{"compound": "LaBi₂Te₄I", "space_group": "P3m1", "method": "r2SCAN with spin-orbit coupling", "r2SCAN spin splitting at the conduction band minimum [meV]": 267, "r²SCAN linear spin-splitting constant α_CBM [eV Å]": 3.25, "relative weight of the Rashba component in the r2SCAN conduction-band-edge spin texture [%]": 100, "single-axis share of the spin texture at the conduction band minimum in r²SCAN [%]": 50, "overall uniaxial spin fraction at the conduction band minimum in r²SCAN [%]": 50, "valley splitting energy at the top of the valence band with the r2SCAN meta-GGA [meV]": 0.000}
{"compound": "Cs₄Ba₃Bi(CO₃)₄SeF₃", "space_group": "Pm", "method": "r2SCAN with spin-orbit coupling", "r2SCAN spin splitting at the conduction band minimum [meV]": 748, "r²SCAN linear spin-splitting constant α_CBM [eV Å]": 7.73, "relative weight of the Rashba component in the r2SCAN conduction-band-edge spin texture [%]": 51, "single-axis share of the spin texture at the conduction band minimum in r²SCAN [%]": 100, "overall uniaxial spin fraction at the conduction band minimum in r²SCAN [%]": 100, "valley splitting energy at the top of the valence band with the r2SCAN meta-GGA [meV]": 0.000}
{"compound": "BiAsSe₂S", "space_group": "R3m", "method": "r2SCAN with spin-orbit coupling", "r2SCAN spin splitting at the conduction band minimum [meV]": 149, "r²SCAN linear spin-splitting constant α_CBM [eV Å]": 2.10, "relative weight of the Rashba component in the r2SCAN conduction-band-edge spin texture [%]": 100, "single-axis share of the spin texture at the conduction band minimum in r²SCAN [%]": 50, "overall uniaxial spin fraction at the conduction band minimum in r²SCAN [%]": 50, "valley splitting energy at the top of the valence band with the r2SCAN meta-GGA [meV]": 0.000}
{"compound": "Y₄CoSc₃W₄O₂₄", "space_group": "P1", "method": "r2SCAN with spin-orbit coupling", "r2SCAN spin splitting at the conduction band minimum [meV]": 0.000, "r²SCAN linear spin-splitting constant α_CBM [eV Å]": 0.08, "relative weight of the Rashba component in the r2SCAN conduction-band-edge spin texture [%]": 8, "single-axis share of the spin texture at the conduction band minimum in r²SCAN [%]": 90, "overall uniaxial spin fraction at the conduction band minimum in r²SCAN [%]": 90, "valley splitting energy at the top of the valence band with the r2SCAN meta-GGA [meV]": 0.000}